| formula | symmetry | case | functional | ground-state q_Bader(O) [e] | change in O Bader charge relative to the perfect crystal [e] |
|---|---|---|---|---|---|
| hafnium silicate | I4_1/amd, no. 141 | Si_Hf-N_O, charge +1, atom: O with 1 N at 1.52 Å, 1 Si at 1.70 Å and 1 Hf at 2.29 Å, 1.5 Å from the defect | r2SCAN | -1.07 | 0.41 |